{"compound": "Y2Pt3AuGe4", "space_group": "P-4m2", "method": "r2SCAN meta-GGA", "remark": "metallic, and in good metals electrons carry most of the heat", "B/G": 4.59, "P-wave velocity VP [km s⁻¹]": 4.00, "transverse sound velocity [km s⁻¹]": 1.64, "average elastic wave velocity vm [km s⁻¹]": 1.86, "θD [K]": 208, "minimum lattice thermal conductivity κ_min [W/(m K)]": 0.57}
{"compound": "Y4Pt3Zn", "space_group": "Pmm2", "method": "r2SCAN meta-GGA", "mean atomic volume [Å³/atom]": 22}
{"compound": "In2AgMg4Sr", "space_group": "R-3m", "method": "r2SCAN meta-GGA", "imaginary part of the interband dielectric function at 3 eV": 8.3, "imaginary part of the interband dielectric function at 5 eV": 1.6}
{"compound": "NaPrFeH6", "space_group": "P3m1", "method": "r2SCAN meta-GGA", "mean atomic volume [Å³/atom]": 9}
{"compound": "IrUB3", "space_group": "P63/mmc", "method": "r2SCAN meta-GGA", "reflectance (λ = 450 nm) [%]": 49, "reflectance (λ = 550 nm) [%]": 51, "reflectance (λ = 633 nm) [%]": 51, "reflectance (λ = 650 nm) [%]": 52}
{"compound": "CuRhZr", "space_group": "Cmcm", "method": "r2SCAN meta-GGA", "DOS at EF [per eV per atom]": 0.64}
{"compound": "Bi2RuO6", "space_group": "P42/mnm", "method": "r2SCAN meta-GGA", "logarithmic derivative of the magnetic moment with respect to volume": 1.05, "bulk modulus [GPa]": 143}
{"compound": "PdMgCsF6", "space_group": "Imma", "method": "r2SCAN meta-GGA", "energy above the convex hull [meV per atom]": 22, "energy of cohesion [eV/atom]": 3.98, "density [g/cm^3]": 4.34}
{"compound": "Cd3Ba4Li2P6", "space_group": "Cmcm", "method": "r²SCAN+rVV10 shifted to the HSE06 gap", "n∞": 3.03, "ε_inf": 9.17, "index of refraction at 589 nm": 3.67, "zero-frequency electronic birefringence Δn(0)": 0.120, "birefringence at 589 nm": 0.416, "lowest photon energy with direct absorption coefficient α_dir ≥ 1 μm⁻¹ [eV]": 1.54}
{"compound": "ZnBaOSe", "space_group": "P63mc", "method": "r²SCAN shifted to the HSE06 gap", "refractive index for 589 nm light polarised normal to the c axis": 2.39, "nc(589 nm)": 2.12}
{"compound": "Y3As2P", "space_group": "P-3m1", "method": "r2SCAN meta-GGA", "band center ε_3p − EF of occupied P states [eV]": -2.37}
{"compound": "SnTiSc2C", "space_group": "P4/mmm", "method": "r2SCAN meta-GGA", "ΔHf [eV/atom]": -0.8}
{"compound": "C8H7EuO9S", "space_group": "P-1", "method": "r²SCAN+rVV10", "mean Eu Bader volume [Å3]": 14.4, "mean H Bader volume [Å3]": 4.0, "mean C Bader volume [Å3]": 9.3, "mean O Bader volume [Å3]": 15.9, "mean S Bader volume [Å3]": 5.0}
{"compound": "Ga4AuPdSc2", "space_group": "Amm2", "method": "r2SCAN meta-GGA", "modulus of rigidity [GPa]": 59.5, "Young modulus [GPa]": 152, "negative ratio of transverse to axial strain": 0.28, "density [g/cm^3]": 8.15, "bulk modulus [GPa]": 116, "universal anisotropy factor AU": 0.43}
{"compound": "CrRb3Cl6", "space_group": "R-3c", "method": "r²SCAN+U+rVV10", "net magnetization [T]": 0.11}
{"compound": "CoYSr3O6", "space_group": "R-3c", "method": "r²SCAN+U", "distance between the nearest cobalt and oxygen atoms [Å]": 1.99, "distance between the nearest yttrium and oxygen atoms [Å]": 2.25, "distance between the nearest strontium and oxygen atoms [Å]": 2.56}
{"compound": "Sr2Cu3Si2", "space_group": "C2/m", "method": "r2SCAN meta-GGA", "ε1 at 633 nm": -1.6, "imaginary part of the dielectric constant at a wavelength of 633 nm": 14}
{"compound": "Sn3VLa", "space_group": "P63/mmc", "method": "r2SCAN meta-GGA", "distance between the nearest vanadium and tin atoms [Å]": 2.74, "distance between the nearest lanthanum and tin atoms [Å]": 3.45}
{"compound": "CeOsSi", "space_group": "P4/nmm", "method": "r2SCAN meta-GGA", "imaginary part of the interband dielectric function at 0.5 eV": 42, "imaginary part of the interband dielectric function at 0.75 eV": 37, "imaginary part of the interband dielectric function at 1 eV": 27, "imaginary part of the interband dielectric function at 1.25 eV": 31, "imaginary part of the interband dielectric function at 1.5 eV": 20, "imaginary part of the interband dielectric function at 2 eV": 14}
{"compound": "Y2AuZn", "space_group": "P4/mmm", "method": "r2SCAN meta-GGA", "bulk modulus B [GPa]": 80}
{"compound": "SnCuLaS3", "space_group": "Cmcm", "method": "r²SCAN + SOC", "hole-band spin splitting [meV]": 0.00, "valence-band spin-splitting coefficient α [eV Å]": 0.00, "spin splitting of the conduction band [meV]": 0.00, "conduction-band spin-splitting coefficient α [eV Å]": 0.00}
{"compound": "AlCuCa2O5", "space_group": "Ima2", "method": "r2SCAN meta-GGA", "calcium electric field gradient (Vzz) [×10²¹ V/m²]": -2.29, "η of the EFG at Ca": 0.82, "magnitude of CQ(Ca) [MHz]": 2.25, "highest zero-field quadrupole resonance frequency of the Ca nuclei [MHz]": 0.449, "copper electric field gradient (Vzz) [×10²¹ V/m²]": 4.19, "η of the EFG at Cu": 0.26}
{"compound": "GaCs2F5", "space_group": "P4/mmm", "method": "r²SCAN shifted to the HSE06 gap", "lowest photon energy with direct absorption coefficient α_dir ≥ 1 μm⁻¹ [eV]": 8.07, "calculated energy difference ΔE (absorption onset minus band gap) [eV]": 0.38, "lowest photon energy with direct absorption coefficient α_dir ≥ 10 μm⁻¹ [eV]": 9.46, "absorption coefficient at 589 nm from direct transitions [per μm]": 0.00, "ideal solar cell efficiency for a 0.5 μm thick absorber with direct absorption only [%]": 0.0}
{"compound": "SnRh5Mg4", "space_group": "P4/mmm", "method": "r2SCAN meta-GGA", "mean Mg Bader volume [Å3]": 5.2, "mean Rh Bader volume [Å3]": 23.2, "mean Sn Bader volume [Å3]": 14.9}